Calculations on MgZnO₂ (space group P3m1) (bands: hse06, direction: fastest, kelvin: 300, field: 300, length: 50) with ensemble Monte Carlo (on r2SCAN's valleys corrected by HSE06) yield an electron drift velocity at 300 kV/cm of 1.82 10⁷ cm/s, an average electron energy at 300 kV/cm of 0.114 eV, an average electron velocity over the first 50 nm at 300 kV/cm of 1.75 10⁷ cm/s and an electron mobility parallel to the electric field (Monte Carlo) of 300 cm²/Vs.